Simulation summary

gallium nitride, Sr_Ga center, charge 0, spin 1/2, about Cs symmetry, nucleus: Ga with 4 N at 1.92 to 1.96 Å, 1.96 Å from the atom with the most spin, mean of 2 alike by DD-PBE0 on HSE06 geometries -> quadrupole coupling eQVzz/h of ⁶⁹Ga 21.1 MHz, net spin on the atom (in its Voronoi cell) -0.007 electrons
Se on the site of a dangling-bond As bonded to one As, one Ga and one In, near the Al₂O₃/As-terminated In₀.₅Ga₀.₅As(001) interface, 1.3 Å into the In0.5Ga0.5As from interface 2, the lower As-terminated (001) face of In0.5Ga0.5As against Al2O3 by TASK (remark: one site in one model; a metastable level in HSE06; the same calculation in HSE06 missed its lab check) -> transition level above valence band of In0.5Ga0.5As (0/-1) 0.64 eV, transition level above valence band of In0.5Ga0.5As (-1/-2) 0.50 eV
amorphous In-Ga-Zn-O (In:Ga:Zn = 2:1:3), O atom (bonded to 2 In and 2 Zn; 3.32 Å from the defect) at an O vacancy (charge +2; the missing O was bonded to 2 In and 1 Zn; nearest metals Zn at 2.1 Å, In at 2.4 Å, In at 2.8 Å, Zn at 3.1 Å and Zn at 3.1 Å) by HSE06 on r2SCAN geometries (remark: such values missed their lab check; a learned potential made the glass; includes a lasting rearrangement of the glass) -> quadrupole coupling C_Q of ¹⁷O 2.33 MHz
amorphous In-Ga-Zn oxide (In:Ga:Zn = 1:2:1), O atom (neighbours Zn at 1.87 Å (which has 4 O), Ga at 1.90 Å (3 O), In at 2.04 Å (5 O); 3.27 Å from the defect) at an O vacancy (charge 0; the missing O was bonded to 2 Ga and 1 Zn; nearest metals Zn at 1.6 Å, Ga at 1.7 Å, Ga at 2.3 Å, Ga at 2.8 Å and Zn at 3.7 Å), 1 eV broadening, energy scale calibrated to ZnO's measured peak by LAK with a full core hole on r2SCAN geometries (remark: not checked against measurements; a learned potential made the glass) -> peak cross-section of the O K-edge absorption (1st of 3 peaks) 0.90 Mb, peak cross-section of the O K-edge absorption (2nd of 3 peaks) 0.77 Mb, peak cross-section of the O K-edge absorption (3rd of 3 peaks) 0.43 Mb